Crystal	System	Functional	Remark	Reaction energy referenced to isolated reactants, with the products fully separated [eV]
SiO2 on Si0.75Ge0.25(001) strained to Si	Si dangling bond (backed by two Si and one Ge, a centre of the Pb family) near the interface, 0.9 Å into the Si0.75Ge0.25 from interface 1, total charge 0, reaction: Si• + H2 → Si-H + H	HISS	one path at one site in one model; the same calculation in HSE06 missed its lab check	1.02